Calculated properties

r2SCAN meta-GGA run on hexagonal Hf3Cu4Si2 in P-62m finished: unit-cell edge length a = 6.261 angstrom, lattice parameter c = 3.963 angstrom, mass per unit volume = 10.44 g/cm³, mean NN distance = 2.478 angstrom, shortest interatomic contact = 2.406 angstrom
r2SCAN meta-GGA run on CuZnBi in F-43m, (110) surface, 8.7 Å film finished: mean NN distance = 2.537 angstrom, slab thickness between the outermost nuclei = 8.107 angstrom, shortest interatomic contact = 2.417 angstrom
HSE12s run on tetragonal BaZn2Bi2 in I4/mmm finished: density of states N(E) averaged over approximately E_F ± 0.4 eV = 0.207 states/eV per atom
rVV10 run on HfSTe in P2/m finished: computed band gap = 0.00 eV
GAM run on orthorhombic ordered GaP0.75As0.25 in Cmc2_1, As-site Ge, site fraction 1/4 (remark: doubtful: it includes the strain energy of another functional's geometry) finished: energy of substitution = 1.53 eV
DFT-LDA run on orthorhombic Ga2BAs2Sb(100) in Imm2, 5.8 Å slab (remark: doubtful: it includes the strain energy of another functional's geometry) finished: surface energy = 0.92 J m-2
rVV10 run on monoclinic MnS2 in Pm finished: largest local magnetic moment (spin contribution) = 2.444 μB; vs measured: MnS2 (Pa-3): ordered moment 5 μB (for Mn, 4.2 K)
HSE06 hybrid DFT run on orthorhombic ordered In0.75Ga0.25As in Pmm2, In-site Pb (site 2 of 2), site fraction 1/12 finished: energy of substitution = 1.55 eV
DFT (PBEsol) run on monazite-type LaVO4, vanadium-site Er, site fraction 1/4 finished: total spin moment m_s of the cell = 3 μB, largest local magnetic moment (spin contribution) = 2.994 μB
TASK run on tetragonal Ga2Al2B3As7 in I-4m2, As-site S (site 1 of 4), 7.14% S-doped finished: total spin moment m_s of the cell = 0.985 μB, largest local magnetic moment (spin contribution) = 0.371 μB
r2SCAN meta-GGA run on tetragonal SrCuScN in P4/nmm finished: cell volume per atom = 19.7 Å³ per atom
r2SCAN meta-GGA run on BaRuP in P4/nmm, (101) surface, 3.7 Å film finished: surface energy = 0.98 J m-2
MS2 run on Ca4Mg3 in R-3, neutral Ca-on-Mg antisite, 28-atom cell, Ca-rich (remark: doubtful: it includes the strain energy of another functional's geometry) finished: defect formation enthalpy ΔH_f = 0.22 eV
HSE06 hybrid DFT run on monoclinic YAgS2(100) in C2, 16.6 Å slab finished: surface energy = 0.51 J m-2
AM05 run on tetragonal Hf3Si2 in P4/mbm, Si-site Mo, site fraction 1/12 finished: density of states N(E) averaged over approximately E_F ± 0.4 eV = 0.675 states/eV per atom
r2SCAN+D3(BJ) run on trigonal ordered In0.25Ga0.75Se0.875S0.125 in P3m1, neutral Se vacancy (site 3 of 7), 48-atom host supercell finished: average outward displacement of the defect's nearest neighbors = -0.353 angstrom, maximum displacement of a host atom from its unrelaxed position = 0.353 angstrom